## hydroxylated α-Al2O3(0001) with 15.3 bridging OH/nm², reaction O-H* + O-AlEt2* → (O)2AlEt* + C2H6 (later ligand exchange; following O-H* + AlEt3 → O-AlEt2* + C2H6; the grafted Al is bonded to one O and one OH of the surface), A = 1.37 nm² per surface cell
r²SCAN+rVV10 results
new Al-O bond length in the product: 1.75 Å